Q: What does r²SCAN give for the (100) surface of Pd7Ni5 in C2/m, #12 (16.3 Å slab)?
A: The magnetic moment per atom is 0.58 μ_B/atom.

Q: What does DFT-LDA give for a two-dimensional crystal of CrSiTe3 in R-3, #148 (2-layer stack)?
A: The magnetic moment per atom is 0.60 μ_B/atom.

Task: estimate the r²SCAN result for the (110) surface of TiTaFeCo in F-43m, #216 (6.3 Å slab) (remark: doubtful).
Answer: magnetic moment per atom 0.26 μ_B/atom

Task: estimate the r²SCAN+D3(BJ) result for a two-dimensional crystal of VSnSe4 in C2/m, #12 (2-layer stack).
Answer: magnetic moment per atom 0.18 μ_B/atom

Q: What does HISS give for the (110) surface of TiTa2Se4 in C2/m (13.1 Å film)?
A: The magnetic moment per atom is 0.21 μ_B/atom.

Q: What does r²SCAN+rVV10 give for the (11-20) surface of MgLa2MnO6 in R-3 (5.5 Å film)?
A: The magnetic moment per atom is 0.30 μ_B/atom.

Q: What does GGA-PBEsol give for a film, in (100) orientation, of Ir2CoNi (≈7-Å-thick layer)?
A: The magnetic moment per atom is 0.50 μ_B/atom.

Task: estimate the GGA-PBEsol result for the (100) surface of SrFeB in P4/nmm, #129 (7.4 Å slab).
Answer: magnetic moment per atom 0.18 μ_B/atom